Calculated properties

[DFT-PBEsol] trigonal C2 Ga2 Mo3 V1 [No. 156], neutral molybdenum vacancy (Vac_Mo) (site 2 of 3), 32-atom cell, from the pure elements: energy of formation = 1.34 eV
[DFT-PBEsol] tetragonal Al1 Mn2 Ti1 [No. 123], neutral aluminum vacancy (V_Al), 32-atom cell, from the pure elements: energy of formation = 3.97 eV
[optB88-vdW] monoclinic Fe1 V11 [No. 12], neutral vanadium vacancy (Vac_V) (site 4 of 5), 24-atom cell, Fe-rich (remark: doubtful: it includes the strain energy of another functional's geometry): energy of formation = 2.81 eV
[DFT-r2SCAN] trigonal Ca3 Cu2 P4 Zn2 [No. 164], neutral hydrogen at an interstitial site (Hᵢ), 44-atom cell, from the pure elements (remark: doubtful): energy of formation = 0.59 eV